- RP Sr$_{5}$Ti$_{4}$O$_{13}$, (001) film at -0.5% biaxial strain, space group Ccce, the ideal Ruddlesden-Popper cell's axes a ≤ b, single domain at 0 K and fixed strain: r²SCAN+rVV10 with PBEsol's Born charges and ε∞ (remark: this method missed its lab check) average static dielectric constant 166, through-thickness static relative permittivity 52.2, static relative permittivity along the a axis 223, static permittivity in the b direction 223, total (ionic + electronic) dielectric constant in the c direction 52.2
- strontium-doped tetragonal Hf$_{0.5}$Zr$_{0.5}$O$_{2}$ (space group P42/nmc) with Sr on 6.25% of its cation sites and compensating vacancies on 3.12% of its O sites, clamped to the polar phase's (111) plane at +2% biaxial strain, in its own lowest orientation, one quasi-random Hf15Zr15Sr2O62 cell: GGA-PBEsol (remark: the same calculation in r2SCAN+rVV10 missed its lab check; the tetragonal cell is distorted, and is tetragonal only on average) mean static k value at fixed strain 35.8, static permittivity normal to the film at fixed strain, with its fourfold axis at about 55° to the film's normal 26.0, ε$_{min}$^S (static, smallest principal value) 23.9, middle principal static relative permittivity at fixed strain 27.8, highest principal static relative permittivity at constant strain 55.7
- Al,Ta-codoped polar orthorhombic ZrO$_{2}$ (Pca2₁) with 6.25% Al and 6.25% Ta on the cation sites, (001) film at -2% biaxial strain, one quasi-random Zr28Al2Ta2O64 cell: LDA (remark: not checked against measurements) mean static k value at fixed strain 23.6, clamped out-of-plane dielectric constant of the film (static) 26.6, orientationally averaged ε$_{∞}$ 5.46, static relative permittivity ε$_{r}$ along the long axis a at constant strain 19.6, ε$_{b}$ at fixed strain (static) 24.5, static dielectric constant along the polar c axis at fixed strain 26.6
- tetragonal (P42/nmc) ZrO2 with Ca on 6.25% of the cation sites and compensating vacancies on 3.12% of the O sites, clamped to the polar phase's (001) plane at -2% biaxial strain, in its own lowest orientation, one quasi-random Zr30Ca2O62 cell: r²SCAN (remark: the same calculation in r2SCAN+rVV10 missed its lab check) mean static k value at fixed strain 37.9, out-of-plane static k value at fixed strain (4-fold axis perpendicular to the film plane) 22.3, ε$_{min}$^S (static, smallest principal value) 22.1, middle principal static relative permittivity at fixed strain 45.0, highest principal static relative permittivity at constant strain 46.7
- In-substituted rutile TiO$_{2}$ with interstitial hydrogen (8-f.u. supercell, 1 In_Ti, 1 H_i), lowest arrangement found, stress-free, space group P1, the ideal rutile cell's axes a ≤ b, single domain at 0 K and fixed strain: GGA-PBEsol (remark: the same calculation in r2SCAN+rVV10 missed its lab check; undoped rutile TiO2 comes out much too soft) average static dielectric constant 90.3, static relative permittivity along the a axis 95.3, static permittivity in the b direction 91.5, total (ionic + electronic) dielectric constant in the c direction 84.1
- vacancy-compensated Ni-doped Hf$_{0.5}$Zr$_{0.5}$O$_{2}$ (monoclinic, P21/c) with 6.25% Ni on cation sites and 3.12% vacancies on O sites, stress-free, one quasi-random Hf15Zr15Ni2O62 cell: r²SCAN+rVV10 mean static k value at fixed strain 17.6, ε$_{min}$^S (static, smallest principal value) 14.8, middle principal static relative permittivity at fixed strain 18.5, highest principal static relative permittivity at constant strain 19.6
- monoclinic (P21/c) ZrO$_{2}$ where Y occupies 6.25% of the cation sites and F occupies 3.12% of the anion sites, stress-free, one quasi-random Zr30Y2O62F2 cell: HSE mean static k value at fixed strain 18.9, ε$_{min}$^S (static, smallest principal value) 16.1, middle principal static relative permittivity at fixed strain 19.8, highest principal static relative permittivity at constant strain 21.0
- perovskite cell of 4 SrTiO$_{3}$ units with 1 of its titanium atoms replaced by hafnium, (111) film clamped to the lattice of SrRuO3, space group P1, pseudocubic axes a ≤ b ≤ c, single domain at 0 K and fixed strain: LDA (remark: the same calculation in r2SCAN+rVV10 missed its lab check; functionals disagree over twofold along one direction; for one orientation of the dopants; the cell is polar, so this may be a frozen ferroelectric's response; omits the quantum motion that keeps real SrTiO3 non-polar) average static dielectric constant 185, through-thickness static relative permittivity 213, static relative permittivity along the a axis 286, static permittivity in the b direction 200, total (ionic + electronic) dielectric constant in the c direction 69.8
- perovskite NaTaO3, (001) film at -2% biaxial strain, space group Pnma, pseudocubic axes a ≤ b, single domain at 0 K and fixed strain: r²SCAN+rVV10 with PBEsol's Born charges and ε∞ (remark: this method missed its lab check; a very soft mode makes the permittivity uncertain normal to the film; functionals disagree over twofold along one direction; the soft mode is very sensitive to the pseudopotentials) average static dielectric constant 224, through-thickness static relative permittivity 550, static relative permittivity along the a axis 62.8, static permittivity in the b direction 62.8, total (ionic + electronic) dielectric constant in the c direction 550
- Mg-doped anatase TiO$_{2}$ with 1 Mg substituting for Ti and 1 oxygen vacancy per 12 formula units, lowest arrangement found, stress-free, space group P1, the ideal anatase cell's axes a ≤ b, single domain at 0 K and fixed strain: LDA (remark: the same calculation in r2SCAN+rVV10 missed its lab check) average static dielectric constant 32.6, static relative permittivity along the a axis 38.5, static permittivity in the b direction 36.9, total (ionic + electronic) dielectric constant in the c direction 22.4
- TiO$_{2}$:Al (rutile, 2 Al_Ti + 1 V_O in 8 f.u.), lowest arrangement found, (001) film at 0% biaxial strain, space group Cm, the ideal rutile cell's axes a ≤ b, single domain at 0 K and fixed strain: GGA-PBEsol (remark: the same calculation in r2SCAN+rVV10 missed its lab check; undoped rutile TiO2 comes out much too soft) average static dielectric constant 45.3, through-thickness static relative permittivity 77.7, static relative permittivity along the a axis 29.2, static permittivity in the b direction 29.2, total (ionic + electronic) dielectric constant in the c direction 77.7
- tetragonal (P42/nmc) ZrO2 with Al on 12.5% of the cation sites and compensating vacancies on 3.12% of the O sites, with the dopants filling adjacent cation planes in turn, normal to the polar phase's a axis, stress-free, Zr28Al4O62 cell: LDA (remark: the same calculation in r2SCAN+rVV10 missed its lab check) mean static k value at fixed strain 33.2, ε$_{min}$^S (static, smallest principal value) 20.1, middle principal static relative permittivity at fixed strain 39.3, highest principal static relative permittivity at constant strain 40.2
- polar orthorhombic (Pca21) Hf$_{0.5}$Zr$_{0.5}$O$_{2}$ with Mg on 6.25% of the cation sites and compensating vacancies on 3.12% of the O sites, (111) film at 0% biaxial strain, one quasi-random Hf15Zr15Mg2O62 cell: r²SCAN (remark: not checked against measurements) mean static k value at fixed strain 23.5, clamped out-of-plane dielectric constant of the film (static) 24.0, orientationally averaged ε$_{∞}$ 4.72, static relative permittivity ε$_{r}$ along the long axis a at constant strain 20.0, ε$_{b}$ at fixed strain (static) 24.5, static dielectric constant along the polar c axis at fixed strain 26.1
- polar orthorhombic (Pca21) Hf$_{0.5}$Zr$_{0.5}$O$_{2}$ with Sm on 18.8% of the cation sites and compensating vacancies on 4.69% of the O sites, stress-free, one quasi-random Hf13Zr13Sm6O61 cell: HSE (remark: the polar phase is strongly distorted; a more distorted form of the stress-free polar phase is lower) mean static k value at fixed strain 24.9, static relative permittivity ε$_{r}$ along the long axis a at constant strain 21.2, ε$_{b}$ at fixed strain (static) 24.4, static dielectric constant along the polar c axis at fixed strain 29.0
- a (111) superlattice of perovskite SrTiO3 and SrSnO3, 1 and 1 cation planes in turn, stress-free, space group P21/c, pseudocubic axes a ≤ b ≤ c, single domain at 0 K and fixed strain: GGA-PBEsol (remark: the same calculation in r2SCAN+rVV10 missed its lab check; omits the quantum motion that keeps real SrTiO3 non-polar) average static dielectric constant 31.4, static dielectric constant along the stacking direction 29.6, static relative permittivity along the a axis 31.2, static permittivity in the b direction 31.5, total (ionic + electronic) dielectric constant in the c direction 31.5
- polar orthorhombic (Pca21) Hf0.5Zr0.5O2 with Gd on 12.5% of the cation sites, Ti on 6.25% of the cation sites and compensating vacancies on 3.12% of the O sites, stress-free, one quasi-random Hf13Zr13Gd4Ti2O62 cell: LDA (remark: the polar phase is strongly distorted) mean static k value at fixed strain 24.9, static relative permittivity ε$_{r}$ along the long axis a at constant strain 21.5, ε$_{b}$ at fixed strain (static) 25.9, static dielectric constant along the polar c axis at fixed strain 27.3
- polar orthorhombic (Pca21) HfO2 with uncompensated vacancies on 1.56% of the O sites, (001) film at +2% biaxial strain, Hf32O63 cell: r²SCAN (remark: not checked against measurements) mean static k value at fixed strain 24.2, clamped out-of-plane dielectric constant of the film (static) 24.3, orientationally averaged ε$_{∞}$ 4.86, static relative permittivity ε$_{r}$ along the long axis a at constant strain 20.6, ε$_{b}$ at fixed strain (static) 27.7, static dielectric constant along the polar c axis at fixed strain 24.3
- strontium-doped tetragonal HfO$_{2}$ (space group P42/nmc) with Sr on 3.12% of its cation sites and compensating vacancies on 1.56% of its O sites, stress-free, one quasi-random Hf31SrO63 cell: GGA-PBEsol (remark: the same calculation in r2SCAN+rVV10 missed its lab check; the tetragonal cell is distorted, and is tetragonal only on average) mean static k value at fixed strain 29.0, ε$_{min}$^S (static, smallest principal value) 23.5, middle principal static relative permittivity at fixed strain 30.7, highest principal static relative permittivity at constant strain 32.8
- monoclinic HfO$_{2}$ (P21/c) alloyed with Si at 6.25% of the metal sites, clamped to the polar phase's (111) plane at -3% biaxial strain, in its own lowest orientation, one quasi-random Hf30Si2O64 cell: r²SCAN (remark: not checked against measurements; the monoclinic phase is strongly distorted) mean static k value at fixed strain 19.8, low-frequency clamped dielectric constant normal to the film, long axis at about 55° and twofold axis at about 55° to the normal, normal within its acute angle 18.7, orientationally averaged ε$_{∞}$ 4.48, ε$_{min}$^S (static, smallest principal value) 14.7, middle principal static relative permittivity at fixed strain 19.6, highest principal static relative permittivity at constant strain 25.2
- tetragonal (P42/nmc) Hf0.5Zr0.5O2 with Sn on 12.5% of the cation sites, stress-free, one quasi-random Hf14Zr14Sn4O64 cell: r²SCAN+rVV10 (remark: this method missed its lab check) mean static k value at fixed strain 49.1, ε$_{min}$^S (static, smallest principal value) 17.3, middle principal static relative permittivity at fixed strain 61.1, highest principal static relative permittivity at constant strain 68.9
- tetragonal (P42/nmc) Hf0.5Zr0.5O2 with Gd on 6.25% of the cation sites and compensating vacancies on 1.56% of the O sites, clamped to the polar phase's (001) plane at 0% biaxial strain, in its own lowest orientation, one quasi-random Hf15Zr15Gd2O63 cell: LDA (remark: the same calculation in r2SCAN+rVV10 missed its lab check) mean static k value at fixed strain 40.7, ε$_{⊥}$ at constant strain (4-fold axis in-plane) 47.3, ε$_{min}$^S (static, smallest principal value) 21.5, middle principal static relative permittivity at fixed strain 45.6, highest principal static relative permittivity at constant strain 55.1
- Sc/Nb co-substituted HfO$_{2}$ (monoclinic, P21/c) with cation fractions of 6.25% and 6.25%, respectively, stress-free, one quasi-random Hf28Sc2Nb2O64 cell: GGA-PBEsol mean static k value at fixed strain 19.2, ε$_{min}$^S (static, smallest principal value) 15.5, middle principal static relative permittivity at fixed strain 20.0, highest principal static relative permittivity at constant strain 22.1
- polar orthorhombic (Pca21) ZrO$_{2}$ with In on 6.25% of the cation sites and compensating vacancies on 1.56% of the O sites, (001) film at 0% biaxial strain, one quasi-random Zr30In2O63 cell: r²SCAN (remark: not checked against measurements) mean static k value at fixed strain 25.4, clamped out-of-plane dielectric constant of the film (static) 28.1, orientationally averaged ε$_{∞}$ 4.98, static relative permittivity ε$_{r}$ along the long axis a at constant strain 21.3, ε$_{b}$ at fixed strain (static) 26.8, static dielectric constant along the polar c axis at fixed strain 28.1
- polar orthorhombic (Pca21) Hf$_{0.5}$Zr$_{0.5}$O$_{2}$ with Sc on 12.5% of the cation sites and compensating vacancies on 3.12% of the O sites, (001) film at -2% biaxial strain, one quasi-random Hf14Zr14Sc4O62 cell: GGA-PBEsol (remark: not checked against measurements; the polar phase is strongly distorted) mean static k value at fixed strain 28.9, clamped out-of-plane dielectric constant of the film (static) 39.4, orientationally averaged ε$_{∞}$ 5.25, static relative permittivity ε$_{r}$ along the long axis a at constant strain 21.6, ε$_{b}$ at fixed strain (static) 25.7, static dielectric constant along the polar c axis at fixed strain 39.4